Calculated properties

ordered Rb0.5Cs0.25K0.25AgSe (C2/m) by DFT (LDA) → enthalpy of formation -0.67 eV per atom
ordered NaIn0.5Al0.5Se2 (I-4) by AM05 (remark: doubtful: it includes the strain energy of another functional's geometry) → enthalpy of formation -0.88 eV per atom
AlCaPt2Sc (I-4m2) by DFT (LDA) (remark: doubtful: it includes the strain energy of another functional's geometry) → enthalpy of formation -1.00 eV per atom
ordered Mg0.5Zn0.5La (Fm-3m) by hybrid DFT (HSE06) → enthalpy of formation -0.23 eV per atom
InPd2Ti (P4/mmm) by DFT (r2SCAN) → enthalpy of formation -0.60 eV per atom
RuZn3 (Pmmm) by hybrid DFT (HSE06) (remark: doubtful: it includes the strain energy of another functional's geometry) → enthalpy of formation 0.01 eV per atom
Pd3Pt5 (R-3m) by DFT (LDA) (remark: doubtful: it includes the strain energy of another functional's geometry) → enthalpy of formation -0.01 eV per atom
Mg3S2Se (Immm) by DFT (r2SCAN) → enthalpy of formation -1.61 eV per atom
La2Pb3Pt (Imm2) by DFT (r2SCAN) → enthalpy of formation -0.63 eV per atom
Mg3GeN3 (R-3) by DFT (r2SCAN) → enthalpy of formation -0.68 eV per atom
GeHfPdSi (Pmn21) by PET-OMat-S (machine-learned potential) → enthalpy of formation -0.41 eV per atom
MoNi3 (Pmmm) by DFT (PBEsol) → enthalpy of formation -0.03 eV per atom
I2LiTl (Cmcm) by SevenNet-l3i5 (machine-learned potential) → enthalpy of formation -1.03 eV per atom
CdHfO3 (R-3) by SCAN+rVV10 → enthalpy of formation -2.87 eV per atom
CuPdSc (I4mm) by r2SCAN+SOC → enthalpy of formation -0.58 eV per atom
Sr5CaAs4P2 (Amm2) by TM → enthalpy of formation -1.12 eV per atom
Co3PtRu2V2 (Fmmm) by DFT (PBEsol) → enthalpy of formation -0.22 eV per atom
ordered In0.5Ga0.5S0.25Te0.75 (Pm) by rVV10 → enthalpy of formation -0.36 eV per atom
Pt4S7Te (R3m) by DFT (PBEsol) → enthalpy of formation -0.41 eV per atom
ClCsF2 (R-3m) by DFT (LDA) (remark: doubtful: it includes the strain energy of another functional's geometry) → enthalpy of formation -1.90 eV per atom
Y2ScPt6Pd3 (C2/m) by PET-OMat-S (machine-learned potential) → enthalpy of formation -0.97 eV per atom
Ti4AuC2S (P-6m2) by MACE-MPA-0 (machine-learned potential) → enthalpy of formation -0.97 eV per atom
As4Hg2PbSn (I-42m) by hybrid DFT (HSE06) → enthalpy of formation 0.01 eV per atom
S2TeZn3 (I-4m2) by DFT (r2SCAN) → enthalpy of formation -0.79 eV per atom